Calculated properties

Task: estimate the r2SCAN+rVV10 result for RbGaAl$_{2}$Cl$_{8}$ (#148).
Answer: formation energy from the elements -1.80 eV/atom